DFT results

- amorphous InGaZnO4 of low density (5.24 g/cm³), H atom (neighbours Zn at 1.61 Å (which has 3 O); nearest O at 2.89 and 2.90 Å) at an O vacancy holding two H (charge 0; as two H on metals; the missing O was bonded to 2 Ga and 2 Zn; nearest metals Ga at 1.8 Å, Zn at 2.1 Å, Ga at 2.7 Å, Zn at 2.7 Å and Zn at 3.6 Å): r2SCAN meta-GGA (remark: such values missed their lab check, which had only other elements; a learned potential made the glass; includes a lasting rearrangement of the glass) ²H quadrupolar coupling constant (C_Q) 0.060 MHz, η_Q 0.05
- a-In–Ga–Zn–O with cation ratio In:Ga:Zn = 2:1:2, H atom (neighbours In at 1.93 Å (which has 4 O), In at 2.05 Å (5 O); nearest O at 2.58 and 2.70 Å) at an O vacancy holding two H (charge 0; as two H on metals; the missing O was bonded to 2 In and 2 Zn; nearest metals In at 2.2 Å, In at 2.2 Å, Zn at 2.6 Å, Zn at 3.1 Å and In at 3.7 Å): r2SCAN meta-GGA (remark: such values missed their lab check, which had only other elements; a learned potential made the glass) ²H quadrupolar coupling constant (C_Q) -0.027 MHz, η_Q 0.58
- amorphous In-Ga-Zn oxide (In:Ga:Zn = 3:1:2), H atom (neighbours Zn at 1.82 Å (which has 4 O), In at 1.90 Å (5 O); nearest O at 2.40 and 2.43 Å) at interstitial H (charge -1; as H on metal; nearest metals Zn at 1.8 Å, In at 1.9 Å, In at 2.8 Å, Zn at 3.1 Å and Ga at 3.3 Å): LAK on r2SCAN geometries (remark: such values missed their lab check, which had only other elements; a learned potential made the glass; usually not the lowest form at this charge) ²H quadrupolar coupling constant (C_Q) -0.027 MHz, η_Q 0.84
- a-In–Ga–Zn–O with cation ratio In:Ga:Zn = 10:1:1, H atom (neighbours In at 1.93 Å (which has 4 O), In at 1.97 Å (4 O); nearest O at 2.88 and 2.90 Å) at an O vacancy holding two H (charge +2; as one H on metal and a hydroxyl; the missing O was bonded to 3 In and 1 Zn; nearest metals In at 1.9 Å, In at 2.3 Å, Zn at 2.6 Å, In at 2.8 Å and In at 3.4 Å): LAK on r2SCAN geometries (remark: such values missed their lab check, which had only other elements; a learned potential made the glass) ²H quadrupolar coupling constant (C_Q) 0.053 MHz, η_Q 0.15
- amorphous In-Ga-Zn oxide (In:Ga:Zn = 2:1:1), H atom (of a hydroxyl; nearest O at 0.986 and 1.80 Å; its O has In at 2.22 Å (which has 5 O), In at 2.30 Å (6 O), In at 2.45 Å (6 O)) at interstitial H (charge +1; as a hydroxyl; nearest metals In at 2.6 Å, Ga at 2.6 Å, In at 2.6 Å, Ga at 2.6 Å and In at 2.9 Å): HSE06 on r2SCAN geometries (remark: such values missed their lab check, which had only other elements; a learned potential made the glass; includes a lasting rearrangement of the glass) ²H quadrupolar coupling constant (C_Q) 0.234 MHz, η_Q 0.10
- amorphous In-Zn oxide (In:Zn = 1:3), H atom (neighbours Zn at 1.71 Å (which has 4 O), Zn at 1.76 Å (3 O); nearest O at 2.65 and 2.70 Å) at interstitial H (charge -1; as H on metal; nearest metals Zn at 1.7 Å, Zn at 1.8 Å, In at 2.7 Å, Zn at 2.7 Å and Zn at 2.9 Å): HSE06 on r2SCAN geometries (remark: such values missed their lab check, which had only other elements; a learned potential made the glass; usually not the lowest form at this charge) ²H quadrupolar coupling constant (C_Q) 0.042 MHz, η_Q 0.69
- non-crystalline In-Zn oxide of metal composition In:Zn = 1:5, H atom (of a hydroxyl; nearest O at 0.972 and 2.23 Å; its O has Zn at 1.98 Å (which has 3 O), Zn at 2.06 Å (5 O), In at 2.27 Å (7 O)) at interstitial H (charge -1; as a hydroxyl; nearest metals Zn at 2.4 Å, Zn at 2.5 Å, Zn at 2.5 Å, Zn at 2.5 Å and Zn at 2.6 Å): r2SCAN meta-GGA (remark: such values missed their lab check, which had only other elements; a learned potential made the glass; it may ionize in a larger cell; metals trap two of the electrons, and in HSE06 such forms are almost never as stable as charge +1) ²H quadrupolar coupling constant (C_Q) 0.279 MHz, η_Q 0.02
- amorphous In-Ga-Zn oxide (In:Ga:Zn = 1:1:2), H atom (neighbours Zn at 1.66 Å (which has 3 O), Zn at 1.83 Å (4 O); nearest O at 2.42 and 2.60 Å) at interstitial H (charge -1; as H on metal; nearest metals Zn at 1.7 Å, Zn at 1.8 Å, Ga at 2.2 Å, Zn at 2.9 Å and Zn at 3.1 Å): HSE06 on r2SCAN geometries (remark: such values missed their lab check, which had only other elements; a learned potential made the glass; usually not the lowest form at this charge; includes a lasting rearrangement of the glass) ²H quadrupolar coupling constant (C_Q) 0.033 MHz, η_Q 0.81
- a-In–Ga–Zn–O with cation ratio In:Ga:Zn = 2:2:1, H atom (neighbours Zn at 1.65 Å (which has 3 O), In at 2.03 Å (5 O); nearest O at 2.57 and 2.77 Å) at interstitial H (charge -1; as H on metal; nearest metals Zn at 1.6 Å, In at 2.0 Å, In at 3.3 Å, Ga at 3.4 Å and In at 3.6 Å): HSE06 on r2SCAN geometries (remark: such values missed their lab check, which had only other elements; a learned potential made the glass; usually not the lowest form at this charge; includes a lasting rearrangement of the glass) ²H quadrupolar coupling constant (C_Q) 0.068 MHz, η_Q 0.16
- a-In–Ga–Zn–O with cation ratio In:Ga:Zn = 1:3:6, H atom (neighbours Zn at 1.67 Å (which has 3 O), In at 1.91 Å (5 O); nearest O at 2.54 and 2.81 Å) at interstitial H (charge -1; as H on metal; nearest metals Zn at 1.7 Å, In at 1.9 Å, Zn at 2.8 Å, Zn at 2.9 Å and Zn at 3.2 Å): HSE06 on r2SCAN geometries (remark: such values missed their lab check, which had only other elements; a learned potential made the glass; usually not the lowest form at this charge) ²H quadrupolar coupling constant (C_Q) 0.067 MHz, η_Q 0.21
- a-In–Ga–Zn–O with cation ratio In:Ga:Zn = 3:1:1, H atom (neighbours Zn at 1.78 Å (which has 3 O), In at 1.91 Å (4 O); nearest O at 2.67 and 2.74 Å) at an O vacancy holding one H (charge +1; as H on metal; the missing O was bonded to 1 In and 3 Zn; nearest metals In at 2.0 Å, Zn at 2.1 Å, Zn at 2.2 Å, Zn at 2.7 Å and Zn at 3.2 Å): LAK on r2SCAN geometries (remark: such values missed their lab check, which had only other elements; a learned potential made the glass) ²H quadrupolar coupling constant (C_Q) 0.062 MHz, η_Q 0.12
- a-In–Ga–Zn–O with cation ratio In:Ga:Zn = 5:1:3, H atom (neighbours Ga at 1.72 Å (which has 3 O), Zn at 1.77 Å (3 O); nearest O at 2.77 and 2.86 Å) at an O vacancy holding one H (charge +1; as H on metal; the missing O was bonded to 1 Ga and 2 Zn; nearest metals Ga at 1.9 Å, Zn at 2.0 Å, Zn at 2.3 Å, In at 3.0 Å and Ga at 3.4 Å): LAK on r2SCAN geometries (remark: such values missed their lab check, which had only other elements; a learned potential made the glass) ²H quadrupolar coupling constant (C_Q) 0.061 MHz, η_Q 0.33
- glassy In2O3, H atom (of a hydroxyl; nearest O at 1.004 and 1.56 Å; its O has In at 2.19 Å (which has 5 O), In at 2.24 Å (7 O), In at 2.28 Å (6 O)) at interstitial H (charge -1; as a hydroxyl; nearest metals In at 2.4 Å, In at 2.5 Å, In at 2.6 Å, In at 2.8 Å and In at 3.1 Å): LAK on r2SCAN geometries (remark: such values missed their lab check, which had only other elements; a learned potential made the glass; the structure isn't a minimum in HSE06; metals trap two of the electrons, and in HSE06 such forms are almost never as stable as charge +1; includes a lasting rearrangement of the glass) ²H quadrupolar coupling constant (C_Q) 0.179 MHz, η_Q 0.11
- a-In–Ga–Zn–O with cation ratio In:Ga:Zn = 4:2:3, H atom (of a hydroxyl; nearest O at 0.989 and 1.78 Å; its O has Zn at 1.98 Å (which has 4 O), Zn at 2.05 Å (4 O), Zn at 2.06 Å (4 O)) at interstitial H (charge +1; as a hydroxyl; nearest metals Zn at 2.3 Å, Zn at 2.4 Å, Zn at 2.8 Å, In at 2.9 Å and Zn at 2.9 Å): HSE06 on r2SCAN geometries (remark: such values missed their lab check, which had only other elements; a learned potential made the glass) ²H quadrupolar coupling constant (C_Q) 0.222 MHz, η_Q 0.05
- non-crystalline In-Ga oxide of metal composition In:Ga = 1:1, H atom (neighbours Ga at 1.65 Å (which has 4 O), In at 2.30 Å (6 O); nearest O at 2.25 and 2.37 Å) at interstitial H (charge -1; as H on metal; nearest metals Ga at 1.7 Å, Ga at 2.2 Å, In at 2.3 Å, In at 2.9 Å and Ga at 3.1 Å): r2SCAN meta-GGA (remark: such values missed their lab check, which had only other elements; a learned potential made the glass; usually not the lowest form at this charge; includes a lasting rearrangement of the glass) ²H quadrupolar coupling constant (C_Q) 0.056 MHz, η_Q 0.30
- a-In–Ga–Zn–O with cation ratio In:Ga:Zn = 5:1:6, H atom (of a hydroxyl; nearest O at 0.978 and 1.87 Å; its O has Zn at 2.08 Å (which has 4 O), Zn at 2.13 Å (5 O), Zn at 2.16 Å (5 O)) at interstitial H (charge -1; as a hydroxyl; nearest metals Zn at 2.3 Å, Zn at 2.4 Å, Zn at 2.8 Å, Zn at 2.8 Å and In at 2.8 Å): LAK on r2SCAN geometries (remark: such values missed their lab check, which had only other elements; a learned potential made the glass; it may ionize in a larger cell; metals trap two of the electrons, and in HSE06 such forms are almost never as stable as charge +1; includes a lasting rearrangement of the glass) ²H quadrupolar coupling constant (C_Q) 0.255 MHz, η_Q 0.05
- non-crystalline In-Zn oxide of metal composition In:Zn = 1:1, H atom (of a hydroxyl; nearest O at 0.970 and 2.49 Å; its O has Zn at 2.04 Å (which has 4 O), Zn at 2.05 Å (4 O), In at 2.24 Å (6 O)) at interstitial H (charge +1; as a hydroxyl; nearest metals Zn at 2.5 Å, Zn at 2.5 Å, In at 2.8 Å, In at 2.9 Å and In at 3.1 Å): LAK on r2SCAN geometries (remark: such values missed their lab check, which had only other elements; a learned potential made the glass) ²H quadrupolar coupling constant (C_Q) 0.286 MHz, η_Q 0.03